First-principles data

## Sn₆Te₅ (C2/m)
r²SCAN+rVV10 results
volume: 31.0 Å³ per atom

## Ba₂O₉SrTi₃ (Cmm2)
DD-r²SCANH with spin-orbit coupling results
computed E_gap: 3.77 eV

## Ta₃Te₂ (R32)
G0W0 from r²SCAN results
G0W0 electron lifetime at 2 eV: 3.6 fs
electron IMFP at 2 eV (G0W0): 1.08 nm
electron IMFP at 5 eV (G0W0): 0.4 nm
inelastic lifetime τ of 2 eV holes in the G0W0 approximation: 2.4 fs
G0W0 hole inelastic mean free path at 2 eV: 0.4 nm

## Ag2SbSe3 (C2/m), (021) surface
r²SCAN+rVV10 results
γ_surf: 0.18 J/m^2